We ran transition-state theory on PBEsol on a lone Cl adatom on an octahedrally coordinated (1T) SnS<sub>2</sub> monolayer (remark: the same calculation in r2SCAN+rVV10 missed its lab check on barriers; the prefactor is assumed, and may be tenfold off) and found that its site-to-site jump frequency per path along the easiest direction at 25 °C is 9.9e+06 s⁻¹, its site-to-site jump frequency per path along the easiest direction at 100 °C is 1.8e+08 s⁻¹, its site-to-site jump frequency per path along the easiest direction at 250 °C is 5.4e+09 s⁻¹ and its site-to-site jump frequency per path along the easiest direction at 400 °C is 3.8e+10 s⁻¹. When a single Si atom adsorbed on W(211) is calculated with transition-state theory on RPBE with PBEsol's prefactor (remark: the same calculation in r2SCAN+rVV10 missed its lab check on barriers), the site-to-site jump frequency per path along the easiest direction at 25 °C is 1100 s⁻¹, the site-to-site jump frequency per path along the easiest direction at 100 °C is 97000 s⁻¹, the site-to-site jump frequency per path along the easiest direction at 250 °C is 1.6e+07 s⁻¹ and the site-to-site jump frequency per path along the easiest direction at 400 °C is 2.7e+08 s⁻¹. When a single Zn atom adsorbed on Mo(211) is calculated with transition-state theory on RPBE with r2SCAN+rVV10's prefactor (remark: the same calculation in r2SCAN+rVV10 missed its lab check on barriers), the site-to-site jump frequency per path along the easiest direction at 25 °C is 8e+07 s⁻¹, the site-to-site jump frequency per path along the easiest direction at 100 °C is 6.3e+08 s⁻¹, the site-to-site jump frequency per path along the easiest direction at 250 °C is 6.7e+09 s⁻¹ and the site-to-site jump frequency per path along the easiest direction at 400 °C is 2.5e+10 s⁻¹. We ran transition-state theory on PBEsol with r2SCAN+rVV10's prefactor on H/InP(110) (single adatom, bare surface) (remark: the same calculation in r2SCAN+rVV10 missed its lab check on barriers) and found that its site-to-site jump frequency per path along the easiest direction at 25 °C is 2e-06 s⁻¹, its site-to-site jump frequency per path along the easiest direction at 100 °C is 0.013 s⁻¹, its site-to-site jump frequency per path along the easiest direction at 250 °C is 300 s⁻¹ and its site-to-site jump frequency per path along the easiest direction at 400 °C is 83000 s⁻¹. We ran transition-state theory on r2SCAN+rVV10 on an isolated Co adatom on Ta(110) with 25% Pd in the top layer (remark: not checked against measurements; functionals disagree on its spin; the added element's arrangement is assumed) and found that its site-to-site jump frequency per path along the easiest direction at 25 °C is 5.4 s⁻¹, its site-to-site jump frequency per path along the easiest direction at 100 °C is 1300 s⁻¹, its site-to-site jump frequency per path along the easiest direction at 250 °C is 660000 s⁻¹ and its site-to-site jump frequency per path along the easiest direction at 400 °C is 2.1e+07 s⁻¹. When a single Pt adatom on Ru(0001) under 3% of biaxial compression is calculated with transition-state theory on RPBE with r2SCAN+rVV10's prefactor (remark: not checked against measurements), the site-to-site jump frequency per path along the easiest direction at 25 °C is 1.1e+09 s⁻¹, the site-to-site jump frequency per path along the easiest direction at 100 °C is 4.8e+09 s⁻¹, the site-to-site jump frequency per path along the easiest direction at 250 °C is 2.5e+10 s⁻¹ and the site-to-site jump frequency per path along the easiest direction at 400 °C is 6.3e+10 s⁻¹. We ran transition-state theory on HSE06//r2SCAN+rVV10 on a lone O adatom on an octahedrally coordinated (1T) PtSe<sub>2</sub> monolayer (remark: the same calculation in r2SCAN+rVV10 missed its lab check on barriers; the prefactor is assumed, and may be tenfold off) and found that its site-to-site jump frequency per path along the easiest direction at 25 °C is 5.5e-11 s⁻¹, its site-to-site jump frequency per path along the easiest direction at 100 °C is 2.9e-06 s⁻¹, its site-to-site jump frequency per path along the easiest direction at 250 °C is 0.79 s⁻¹ and its site-to-site jump frequency per path along the easiest direction at 400 °C is 860 s⁻¹. We ran transition-state theory on PBEsol with r2SCAN+rVV10's prefactor on a single N atom adsorbed on Rh(100) (remark: the same calculation in r2SCAN+rVV10 missed its lab check on barriers) and found that its site-to-site jump frequency per path along the easiest direction at 25 °C is 4.4 s⁻¹, its site-to-site jump frequency per path along the easiest direction at 100 °C is 1100 s⁻¹, its site-to-site jump frequency per path along the easiest direction at 250 °C is 610000 s⁻¹ and its site-to-site jump frequency per path along the easiest direction at 400 °C is 2e+07 s⁻¹. When an isolated Co adatom on Cu(111) with 25% Ru in the top layer is calculated with transition-state theory on PBEsol (remark: not checked against measurements; the added element's arrangement is assumed), the site-to-site jump frequency per path along the easiest direction at 25 °C is 42 s⁻¹, the site-to-site jump frequency per path along the easiest direction at 100 °C is 6200 s⁻¹, the site-to-site jump frequency per path along the easiest direction at 250 °C is 1.8e+06 s⁻¹ and the site-to-site jump frequency per path along the easiest direction at 400 °C is 4.2e+07 s⁻¹. We ran transition-state theory on PBEsol with r2SCAN+rVV10's prefactor on a single Cu atom adsorbed on the Ag(111) surface at a biaxial tensile strain of 3% (remark: not checked against measurements) and found that its site-to-site jump frequency per path along the easiest direction at 25 °C is 6.9e+10 s⁻¹. When a single Pt adatom on Au(111) under 3% of biaxial tension is calculated with transition-state theory on PBEsol with r2SCAN+rVV10's prefactor (remark: not checked against measurements), the site-to-site jump frequency per path along the easiest direction at 25 °C is 3.7e+08 s⁻¹, the site-to-site jump frequency per path along the easiest direction at 100 °C is 2.2e+09 s⁻¹, the site-to-site jump frequency per path along the easiest direction at 250 °C is 1.6e+10 s⁻¹ and the site-to-site jump frequency per path along the easiest direction at 400 °C is 5e+10 s⁻¹. When a single Au atom adsorbed on Zr(0001) is calculated with transition-state theory on RPBE with PBEsol's prefactor (remark: the same calculation in r2SCAN+rVV10 missed its lab check on barriers; the program warned about an electronic state; the slab's magnetism may be an artefact), the site-to-site jump frequency per path along the easiest direction at 25 °C is 6.3e+09 s⁻¹, the site-to-site jump frequency per path along the easiest direction at 100 °C is 1.9e+10 s⁻¹ and the site-to-site jump frequency per path along the easiest direction at 250 °C is 6.4e+10 s⁻¹. When a single Sn atom adsorbed on the pristine β-Si<sub>3</sub>N<sub>4</sub>(0001) surface is calculated with transition-state theory on r2SCAN+rVV10 (remark: this method missed its lab check on barriers; the surface is metastable, as it has a lower form), the site-to-site jump frequency per path along the easiest direction at 25 °C is 1.0 s⁻¹, the site-to-site jump frequency per path along the easiest direction at 100 °C is 310 s⁻¹, the site-to-site jump frequency per path along the easiest direction at 250 °C is 210000 s⁻¹ and the site-to-site jump frequency per path along the easiest direction at 400 °C is 7.8e+06 s⁻¹. We ran transition-state theory on rev-vdW-DF2 with r2SCAN+rVV10's prefactor on N/MgO(100) (single adatom, bare surface) (remark: the same calculation in r2SCAN+rVV10 missed its lab check on barriers; assumes that the spin changes freely along the path) and found that its site-to-site jump frequency per path along the easiest direction at 25 °C is 0.054 s⁻¹, its site-to-site jump frequency per path along the easiest direction at 100 °C is 78 s⁻¹, its site-to-site jump frequency per path along the easiest direction at 250 °C is 330000 s⁻¹ and its site-to-site jump frequency per path along the easiest direction at 400 °C is 3.4e+07 s⁻¹. We ran transition-state theory on PBEsol with r2SCAN+rVV10's prefactor on a lone silicon adatom on monolayer MoTe<sub>2</sub> (remark: the same calculation in r2SCAN+rVV10 missed its lab check on barriers; assumes that the spin changes freely along the path; functionals disagree on its spin; only a scale, as the barrier is under 3 kT) and found that its site-to-site jump frequency per path along the easiest direction at 250 °C is 5.7e+10 s⁻¹ and its site-to-site jump frequency per path along the easiest direction at 400 °C is 9.8e+10 s⁻¹. When a single Re adatom on bare AlN(10-10) is calculated with transition-state theory on rev-vdW-DF2 with r2SCAN+rVV10's prefactor (remark: the same calculation in r2SCAN+rVV10 missed its lab check on barriers; assumes that the spin changes freely along the path; functionals disagree on its spin), the site-to-site jump frequency per path along the easiest direction at 25 °C is 100000 s⁻¹, the site-to-site jump frequency per path along the easiest direction at 100 °C is 3e+06 s⁻¹, the site-to-site jump frequency per path along the easiest direction at 250 °C is 1.4e+08 s⁻¹ and the site-to-site jump frequency per path along the easiest direction at 400 °C is 1.2e+09 s⁻¹. When a single Ni adatom on bare RuO2(110) is calculated with transition-state theory on rev-vdW-DF2 (remark: the same calculation in r2SCAN+rVV10 missed its lab check on barriers), the site-to-site jump frequency per path along the easiest direction at 25 °C is 2.6e+06 s⁻¹, the site-to-site jump frequency per path along the easiest direction at 100 °C is 4.7e+07 s⁻¹, the site-to-site jump frequency per path along the easiest direction at 250 °C is 1.2e+09 s⁻¹ and the site-to-site jump frequency per path along the easiest direction at 400 °C is 7.7e+09 s⁻¹. When a single Si atom adsorbed on Pt(111) is calculated with transition-state theory on r2SCAN+rVV10 (remark: this method missed its lab check on barriers; the program warned about an electronic state), the site-to-site jump frequency per path along the easiest direction at 25 °C is 3.7e+06 s⁻¹, the site-to-site jump frequency per path along the easiest direction at 100 °C is 6.3e+07 s⁻¹, the site-to-site jump frequency per path along the easiest direction at 250 °C is 1.6e+09 s⁻¹ and the site-to-site jump frequency per path along the easiest direction at 400 °C is 9.9e+09 s⁻¹. We ran transition-state theory on r2SCAN+rVV10 with PBEsol's prefactor on a single F atom adsorbed on Ir(110) (remark: this method missed its lab check on barriers; the program warned about an electronic state; the slab's magnetism may be an artefact) and found that its site-to-site jump frequency per path along the easiest direction at 25 °C is 1.7e+09 s⁻¹, its site-to-site jump frequency per path along the easiest direction at 100 °C is 8e+09 s⁻¹, its site-to-site jump frequency per path along the easiest direction at 250 °C is 4.7e+10 s⁻¹ and its site-to-site jump frequency per path along the easiest direction at 400 °C is 1.2e+11 s⁻¹. When a single N adatom on Nb(100) is calculated with transition-state theory on PBEsol with r2SCAN+rVV10's prefactor (remark: the same calculation in r2SCAN+rVV10 missed its lab check on barriers), the site-to-site jump frequency per path along the easiest direction at 25 °C is 6.9e-18 s⁻¹, the site-to-site jump frequency per path along the easiest direction at 100 °C is 8.2e-12 s⁻¹, the site-to-site jump frequency per path along the easiest direction at 250 °C is 6.9e-05 s⁻¹ and the site-to-site jump frequency per path along the easiest direction at 400 °C is 0.48 s⁻¹. We ran transition-state theory on PBEsol with r2SCAN+rVV10's prefactor on a lone iridium adatom on monolayer MoSe<sub>2</sub> (remark: the same calculation in r2SCAN+rVV10 missed its lab check on barriers) and found that its site-to-site jump frequency per path along the easiest direction at 25 °C is 5.7e-09 s⁻¹, its site-to-site jump frequency per path along the easiest direction at 100 °C is 0.00010 s⁻¹, its site-to-site jump frequency per path along the easiest direction at 250 °C is 7.3 s⁻¹ and its site-to-site jump frequency per path along the easiest direction at 400 °C is 3600 s⁻¹. When an isolated platinum adatom supported on monolayer hexagonal BN is calculated with transition-state theory on r2SCAN+rVV10 (remark: this method missed its lab check on barriers), the site-to-site jump frequency per path along the easiest direction at 25 °C is 12 s⁻¹, the site-to-site jump frequency per path along the easiest direction at 100 °C is 2100 s⁻¹, the site-to-site jump frequency per path along the easiest direction at 250 °C is 750000 s⁻¹ and the site-to-site jump frequency per path along the easiest direction at 400 °C is 2e+07 s⁻¹. We ran transition-state theory on PBEsol with r2SCAN+rVV10's prefactor on a single O atom adsorbed on Re(0001) (remark: the same calculation in r2SCAN+rVV10 missed its lab check on barriers) and found that its site-to-site jump frequency per path along the easiest direction at 25 °C is 0.015 s⁻¹, its site-to-site jump frequency per path along the easiest direction at 100 °C is 14 s⁻¹, its site-to-site jump frequency per path along the easiest direction at 250 °C is 36000 s⁻¹ and its site-to-site jump frequency per path along the easiest direction at 400 °C is 2.8e+06 s⁻¹. When a single Os atom adsorbed on Pd(100) is calculated with transition-state theory on RPBE with PBEsol's prefactor (remark: the same calculation in r2SCAN+rVV10 missed its lab check on barriers; the adatom is metastable, as it's lower once it enters or rearranges the surface; the slab's magnetism may be an artefact), the site-to-site jump frequency per path along the easiest direction at 25 °C is 2.1e-10 s⁻¹, the site-to-site jump frequency per path along the easiest direction at 100 °C is 6e-06 s⁻¹, the site-to-site jump frequency per path along the easiest direction at 250 °C is 0.70 s⁻¹ and the site-to-site jump frequency per path along the easiest direction at 400 °C is 450 s⁻¹.